compound	theory	remark	acceptor level E_A [eV]
Cu₂O grown in a hydrogen ambient (10^−2 bar, 900 °C, anion share 0.2) with Sr at a doping level of 10^18 cm⁻³ and given a post-growth anneal at 400 °C	VASP (PBEsol)	hydrogen from H2 or its compound with the anion, whichever gives it the lower chemical potential	0.145
GaN, doped with 10^16.4 cm⁻³ Mg, grown at 1000 °C with anion share 1 and 10^0 bar of hydrogen, annealed at 1000 °C	VASP (PBEsol)	hydrogen from H2 or its compound with the anion, whichever gives it the lower chemical potential	0.218